[r²SCAN] Fr2NaH3 in I4/mmm, tetragonal: energy of formation = -0.13 eV per atom
[GAM] Rb2Zn2OSeS in Cm, monoclinic: energy of formation = -0.95 eV per atom